DFT results

WC gives ZnAuPtPd2 in Cmcm, #63 a D(E) averaged from about 0.2 eV below to about 0.2 eV above EF of 0.645 states/eV per atom.

HSE06+D3(BJ) gives PtNbHfS6 in P3m1, #156 (uniaxial strain ε = -1% along [11-20]) a D(E) averaged from about 0.2 eV below to about 0.2 eV above EF of 0.184 states/eV per atom.

LDA gives PtAlIn in P4/nmm (+0.75% uniaxial strain along [100]) a D(E) averaged from about 0.2 eV below to about 0.2 eV above EF of 0.389 states/eV per atom.

r2SCAN predicts that PtNiGe2 in P21/m, #11 has a D(E) averaged from about 0.2 eV below to about 0.2 eV above EF of 0.212 states/eV per atom.